A Ga atom (bonded to 4 O at 1.84 to 1.87 Å) in a-InGaZnO4 model prepared by cooling at 3 K/ps (quenched sample no. 1, free of defects) was studied in LAK on r2SCAN geometries (remark: such values missed their lab check; a learned potential made the glass), where its ⁷¹Ga QCC (C_Q) equals 25.1 MHz.